YInGaSn in Pmmm, no. 47 | r2SCAN | Y 4d orbital occupancy per atom 2.3 | DOS-weighted average of E − E_F over occupied Y 4d states -2.59 eV | In 5s orbital occupancy per atom 1.1 | DOS-weighted average of E − E_F over occupied In 5s states -5.60 eV | In 5p orbital occupancy per atom 1.9 | DOS-weighted average of E − E_F over occupied In 5p states -3.58 eV
BaRhInGe in P4/nmm, no. 129 | r2SCAN | In 5p orbital occupancy per atom 2.2 | DOS-weighted average of E − E_F over occupied In 5p states -2.37 eV | Ge 4s orbital occupancy per atom 1.6 | DOS-weighted average of E − E_F over occupied Ge 4s states -8.85 eV | Ge 4p orbital occupancy per atom 3.1 | DOS-weighted average of E − E_F over occupied Ge 4p states -2.99 eV
Ti3Ru4Zn in P4/mmm, no. 123 | r2SCAN | Ti 3d orbital occupancy per atom 2.8 | DOS-weighted average of E − E_F over occupied Ti 3d states -2.30 eV | Ru 4d orbital occupancy per atom 7.5 | DOS-weighted average of E − E_F over occupied Ru 4d states -2.34 eV | Zn 3d orbital occupancy per atom 9.9 | DOS-weighted average of E − E_F over occupied Zn 3d states -6.83 eV
Y2Ni3RuSi4 in P-4m2, no. 115 | r2SCAN | Si 3p orbital occupancy per atom 2.9 | DOS-weighted average of E − E_F over occupied Si 3p states -3.75 eV